HfZr2TiN4 (hafnium zirconium titanium nitride) (C2, no. 5) by mBEEF (remark: doubtful: it includes the strain energy of another functional's geometry) => energy relative to the Pmmm ordering -8.115 meV/atom